{"compound": "gaseous CoEt(CO)3", "system": "name: tricarbonyl(ethyl)cobalt", "method": "ωB97M-V//ωB97X-D3(BJ)", "remark": "not checked against measurements; the double hybrid and the other functionals disagree", "vertical ionization energy [eV]": 7.57, "adiabatic ionization energy [eV]": 6.80, "adiabatic electron affinity (the anion is rearranged) [eV]": 1.22}
{"compound": "gas-phase dissociative ionization e⁻ + PCl2(OiPr) → PCl(OiPr)⁺ + Cl + 2 e⁻", "method": "ωB97M-V//ωB97X-D3(BJ)", "remark": "not checked against measurements", "thermochemical threshold energy at 0 K [eV]": 10.76}
{"compound": "amorphous TiO2 with 4.1 OH per nm²", "system": "reaction RuCpEt(CO)2 → Ru(C5H5)Et(CO)* + CO (RuCpEt(CO)2 = dicarbonyl(cyclopentadienyl)(ethyl)ruthenium), 1.46 nm² cell", "method": "optB88-vdW//r2SCAN+rVV10", "remark": "r2SCAN+rVV10 missed its lab check on barriers; one patch of a glass that a learned potential made", "activation barrier (from the adsorbed state) [eV]": 2.06, "transition-state energy (relative to the separated reactants) [eV]": 0.90}
{"compound": "a-InGaZnO4 (cooling rate 270 K/ps)", "system": "O atom (bonded to 1 In, 1 Ga and 1 Zn; 2.33 Å from the defect) at interstitial H (charge +1; as a hydroxyl; nearest metals Ga at 2.3 Å, Ga at 2.5 Å, In at 3.2 Å, Ga at 3.4 Å and In at 3.5 Å)", "method": "LAK on r2SCAN geometries", "remark": "such values missed their lab check; a learned potential made the glass; includes a lasting rearrangement of the glass", "quadrupole coupling C_Q of ¹⁷O [MHz]": -3.65}
{"compound": "amorphous SiO2 with 4.1 OH per nm²", "system": "reaction O-[C4H12NSi]* + Hf(OiPr)4 → O-Hf(OiPr)3* + [C4H12NSi]OiPr (Hf(OiPr)4 = tetraisopropoxohafnium) at a full inhibitor layer of bis(dimethylamino)dimethylsilane (bound by SiMe2(NMe2)2 + H* → SiC4H12N* + C2H7N; 2.1 per nm²), 1.45 nm² cell", "method": "HSE06-D3(BJ)//r2SCAN+rVV10", "remark": "not checked against measurements; an unconfirmed saddle; one patch of a glass that a learned potential made; the slab has a lower form", "transition-state energy (relative to the separated reactants) [eV]": 0.84, "activation barrier (from the adsorbed state) [eV]": 1.85}
{"compound": "the second intermediate in the aqueous cleavage of the In-O bond of In(OH)2(H2O)-OIn(OH)2(H2O) (a cluster model of In2O3) by NH2OH (by its O)", "system": "3 further explicit waters, etchant at 1 mol/L, a path on which the metal first binds the new group; at this point: with the bond whole and a new group other than water on the metal", "method": "B3LYP-D4/C-PCM", "In-O distance (bond to the leaving group) [Å]": 2.203}
{"compound": "Cu (111), bare", "system": "reaction SiMe(NMe2)3 → C7H20N3Si* + H* (by C-H scission; SiMe(NMe2)3 = tris(dimethylamino)(methyl)silane), 0.88 nm² cell, gas at 10 Pa", "method": "transition-state theory on optB88-vdW//r2SCAN+rVV10", "remark": "r2SCAN+rVV10 missed its lab check on sticking probabilities; assumes that the H is carried off", "log10 of the net rate per site in s⁻¹, ignoring competing reactions (150 °C)": -0.9, "log10 of the net rate per site in s⁻¹, ignoring competing reactions (250 °C)": -1.1, "log10 of the net rate per site in s⁻¹, ignoring competing reactions (350 °C)": -1.2, "log10 of the net rate per site in s⁻¹, ignoring competing reactions (450 °C)": -1.2}
{"compound": "amorphous In-Zn-O with In:Zn = 2:1", "system": "O atom (neighbours In at 2.10 Å (which has 6 O), In at 2.10 Å (6 O), Zn at 2.14 Å (5 O), In at 2.18 Å (4 O); 2.84 Å from the defect) at an O vacancy holding one H (charge 0; as H on metal; the missing O was bonded to 2 In and 1 Zn; nearest metals In at 2.0 Å, In at 2.0 Å, Zn at 3.0 Å, Zn at 3.3 Å and In at 3.7 Å)", "method": "DFT-r2SCAN", "remark": "a learned potential made the glass; it may ionize in a larger cell; this form is never the stable one in HSE06", "net s spin on the atom (in its PAW sphere) [electrons]": 0.008, "net p spin on the atom (in its PAW sphere) [electrons]": 0.067}
{"compound": "gaseous AlF3(SMe2)", "system": "name: (dimethyl sulfide)trifluoroaluminium", "method": "binary-encounter-Bethe (BEB) theory on Hartree-Fock orbitals with an ωB97M-V threshold", "remark": "not checked against measurements", "electron-impact ionization rate coefficient (Maxwellian electrons, kT = 2 eV) [m³/s]": 9.6e-17, "electron-impact ionization rate coefficient (Maxwellian electrons, kT = 3 eV) [m³/s]": 1.1e-15, "electron-impact ionization rate coefficient (Maxwellian electrons, kT = 5 eV) [m³/s]": 9.6e-15, "electron-impact ionization rate coefficient (Maxwellian electrons, kT = 10 eV) [m³/s]": 6.5e-14}
{"compound": "the gas-phase reaction ZrCl4(PMe3) → ZrCl4 + PMe3", "method": "a collision-limit estimate on PBE0-D3(BJ)", "remark": "not checked against measurements", "log10 of an upper bound on the high-pressure rate constant in s⁻¹ (200 °C)": 6.5, "log10 of an upper bound on the high-pressure rate constant in s⁻¹ (300 °C)": 8.6, "log10 of an upper bound on the high-pressure rate constant in s⁻¹ (400 °C)": 10.0}
{"compound": "SiH3 on the bare RuAl(110) surface", "system": "coverage 1.00 per nm², intact", "method": "r2SCAN+rVV10", "remark": "this method missed its lab check; partly dissociated, with a bond stretched by over 18%; at best metastable, as a reacted form is lower in r2SCAN+rVV10", "adsorption energy (negative if bound) [eV]": -3.08}
{"compound": "bare Ru(0001)", "system": "reaction Ru(chd)(CO)3 → Ru(chd)(CO)3* (between the inhibitors; Ru(chd)(CO)3 = tricarbonyl(1,3-cyclohexadiene)ruthenium) at a full inhibitor layer of pyridine (bound by pyridine → pyridine*; 2.5 per nm²), 1.57 nm² cell", "method": "r2SCAN+rVV10", "remark": "not checked against measurements; the inhibitors move aside, over an unknown barrier", "reaction energy (from the separated reactants to the adsorbed products) [eV]": -2.69}
{"compound": "Cl at the Mo(110)/N-terminated wurtzite AlN(000-1) coincidence interface", "system": "one solute atom per 0.84 nm², matched at 6:5 surface cells, rotated by 19.5°, AlN strained by 1.4% and -0.6%", "method": "DFT-r2SCAN", "remark": "not checked against measurements; an idealized interface, with no sites tried inside the AlN; includes a transfer of charge that parted faces wouldn't have", "free-surface segregation energy from a substitutional site in bulk Mo (negative if bound) (solute on the AlN fracture surface) [eV]": -4.53}
{"compound": "yttrium palladium germanide YPdGe", "space_group": "Imm2, orthorhombic", "system": "r2SCAN structure, axes a < c < b", "method": "DFT-PBEsol", "mean Fermi velocity [×10⁵ m/s]": 4.54}
{"compound": "3C-SiC", "space_group": "F-43m", "system": "Fe on Si's site, charge -1, 5 unpaired electrons, no free-carrier scattering", "method": "HSE06 (partly with r2SCAN force constants) + T-matrix and Boltzmann transport", "remark": "the same calculation in r2SCAN missed its lab check on dopants that give free carriers; the defect's scattering is probably a little low; leaves out scattering by the defect's spin or reorientation; may not be converged in the phonon mesh", "threshold defect concentration (lowering the lattice thermal conductivity at 300 K by 10%) [cm⁻³]": 4.6e+18, "threshold defect concentration (lowering the lattice thermal conductivity at 300 K by 50%) [cm⁻³]": 1e+20}
{"compound": "the gas-phase dissociative ionization e⁻ + GeH2(iPr) → GeH2⁺ (as loosely held pieces) + iPr + 2 e⁻", "method": "PBE0-D3(BJ)//ωB97X-D3(BJ)", "remark": "not checked against measurements", "thermochemical threshold energy at 0 K [eV]": 10.69}
{"compound": "monoclinic HfO2", "space_group": "P21/c, monoclinic", "system": "Hf-site W paired with an interstitial H atom, in its lowest form at each charge", "method": "DD-r2SCAN", "remark": "the supercell may bias an open shell's anisotropy; not checked against measurements", "slope of the formation energy with tensile biaxial strain in the (001) plane (charge -1, Fermi level at the valence band top) [meV/%]": -85, "slope of the formation energy with tensile strain under uniaxial stress along [100] (charge -1, Fermi level at the valence band top) [meV/%]": -86}
{"compound": "wurtzite Al0.67Sc0.33N(0001) thin-film capacitor with its top and bottom Mo(110) electrodes shorted together", "system": "6 cation planes thick, ordered alloy with zigzag chains of the rarer cation, bcc Mo strained to fit the film, abrupt single-domain model", "method": "TASK on r2SCAN+rVV10 geometries", "remark": "the same calculation in r2SCAN+rVV10 missed its lab check; the film is so thin that its interfaces distort its middle; includes any change in the interface's bonding", "change in the electron barrier on polarization switching (pointing away from the electrode minus toward it) [eV]": -0.54}
{"compound": "the gas-phase dissociation B(SH)3⁻ → B(SH)2⁻ + SH", "method": "ωB97M-V//ωB97X-D3(BJ)", "remark": "not checked against measurements; the ion is at best metastable", "dissociation energy at 0 K [eV]": 3.04}
{"compound": "hydroxylated ZrO2(-111) in the monoclinic phase, with 4.5 bridging OH/nm²", "system": "reaction [C4H9S]* + MoCl5 → Cl* + [C4H9S]MoCl4 at a full inhibitor layer of butanethiol (bound by BuSH + OH* → C4H9S* + H2O; 3.0 per nm²), less one molecule per cell,, 1.33 nm² cell, gas at 10 Pa", "method": "transition-state theory on HSE06-D3(BJ)//r2SCAN+rVV10", "remark": "not checked against measurements; in the adsorbed product the ligand only bridges to the surface; no saddle was found; the products lie above the transition state; with estimated vibrations", "log10 of the net rate per site in s⁻¹, ignoring competing reactions (250 °C)": -0.8, "log10 of the net rate per site in s⁻¹, ignoring competing reactions (400 °C)": 3.0, "log10 of the net rate per site in s⁻¹, ignoring competing reactions (550 °C)": 4.0}
{"compound": "wz-ZnO with a cation-site Cd concentration of 41.7%", "system": "stress-free, one quasi-random Zn28Cd20O48 cell, uniform polarization reversal through the layered hexagonal structure", "method": "r2SCAN+rVV10", "remark": "not checked against measurements", "switching barrier [meV per formula unit]": 73.1, "energy of the reversed state relative to the start, with the dopants left in place [meV per formula unit]": -1.4, "spontaneous polarization (half the charge switched along c) [μC/cm²]": 75.9}
{"compound": "gaseous TeOF2", "system": "name: difluorooxotellurium", "method": "binary-encounter-Bethe (BEB) theory on Hartree-Fock orbitals with an ωB97M-V threshold", "remark": "not checked against measurements", "peak total electron-impact ionization cross section [Å²]": 6.69, "electron energy at the peak of the ionization cross section [eV]": 100}
{"compound": "tetragonal (P42/nmc) ZrO2 with N on 1.56% of the anion sites and F on 1.56% of the anion sites", "system": "stress-free, Zr32O62NF cell", "method": "r2SCAN+rVV10", "effective coordination number of F": 3.2, "mean bond length of F [Å]": 2.286}
{"compound": "near-interface As dangling bond backed by Al, Ga and In (one each) in an Al2O3 on As-terminated In0.5Ga0.5As(001) stack", "system": "0.8 Å into the In0.5Ga0.5As from interface 2, the lower As-terminated (001) face of In0.5Ga0.5As against Al2O3", "method": "DFT-HSE06", "remark": "one site in one model; shallow levels aren't counted; the defect moves or rebonds away from this site", "stable charge with the Fermi level at the VBM of In0.5Ga0.5As [e]": 1, "stable charge with the Fermi level at the CBM of In0.5Ga0.5As [e]": -1}
{"compound": "gas-phase reaction CuCp(NH3) → CuCp + NH3", "method": "a collision-limit estimate on ωB97M(2)//PBE0-D3(BJ)", "remark": "not checked against measurements", "log10 of an upper bound on the high-pressure rate constant in s⁻¹ (200 °C)": -2.1, "log10 of an upper bound on the high-pressure rate constant in s⁻¹ (300 °C)": 1.0, "log10 of an upper bound on the high-pressure rate constant in s⁻¹ (400 °C)": 3.2}
{"compound": "vacancy–substitutional complex V_S–Cr_W in a freestanding 2H-WS2 sheet", "method": "DFT-HSE06", "remark": "such sites, shapes and spins missed their lab check", "net spin moment (charge -2) [μB]": 2, "distance from the Cr atom to its nearest neighbour, S (charge -2) [Å]": 2.31, "Bader charge of the Cr atom (charge -2) [e]": 1.18}
{"compound": "substitutional Pt on one Si site 2.5 Å below the Si-terminated (112) surface of tetragonal MoSi2", "method": "RPBE on rescaled rev-vdW-DF2 geometries", "remark": "the same calculation in rev-vdW-DF2 missed its lab check on pure metals", "substitution energy (Pt taken from solid Pt, Si returned to solid Si) [eV]": 1.57, "segregation energy (from the like site 4.4 Å deep, negative if this site is favored) [eV]": -0.54}
{"compound": "the gas-phase reaction AlBr3(NH3) → AlBr3 + NH3", "method": "r2SCAN-D4//PBE0-D3(BJ)", "remark": "this method missed its lab check", "bond dissociation enthalpy at 298 K [kJ/mol]": 151.4}
{"compound": "cubic BAs", "space_group": "F-43m, cubic", "system": "interstitial H atom", "method": "r2SCAN with HSE06 band edges", "remark": "not checked against measurements", "highest stable charge [e]": 1, "lowest stable charge [e]": -1}
{"compound": "a-Ga2O3", "system": "H atom (neighbours Ga at 1.52 Å (which has 4 O); nearest O at 2.35 and 2.52 Å) at an O vacancy holding one H (charge 0; as H on metal; the missing O was bonded to 3 Ga; nearest metals Ga at 1.8 Å, Ga at 1.8 Å, Ga at 2.5 Å, Ga at 3.1 Å and Ga at 3.4 Å)", "method": "DFT-r2SCAN", "remark": "not checked against measurements; a learned potential made the glass; this form is never the stable one in HSE06", "isotropic ¹H hyperfine coupling [MHz]": 32.3, "principal ¹H hyperfine value (smallest in size) [MHz]": 30.1, "principal ¹H hyperfine value (middle in size) [MHz]": 31.0, "principal ¹H hyperfine value (largest in size) [MHz]": 35.8}
{"compound": "aqueous conversion of [Cu(C2F3O2)(H2O)5]⁺ (octahedral, doublet, ligand bound by 1 carboxyl O) to [Cu(C2F3O2)(H2O)4]⁺ (square pyramidal, doublet, ligand bound by 1 carboxyl O)", "system": "balanced by liquid water; ligand, in any protonation state: trifluoroacetate", "method": "ωB97M-V/SMD//B3LYP-D4 with no outer waters", "remark": "not checked against measurements", "standard Gibbs energy change at 25 °C [kJ/mol]": 1.7}
{"compound": "Mo/N-terminated β-Mo2N(001) with adsorbed MoO2(NH3)Cl2", "method": "rev-vdW-DF2", "shortest bond from adsorbate Mo to surface Mo [Å]": 2.71, "shortest bond from adsorbate Cl to surface Mo [Å]": 2.47, "shortest bond from adsorbate O to surface Mo [Å]": 1.97, "Mo-Cl bond length within the adsorbate [Å]": 2.54, "Mo-N bond length within the adsorbate [Å]": 2.29, "N-H bond length within the adsorbate [Å]": 1.02}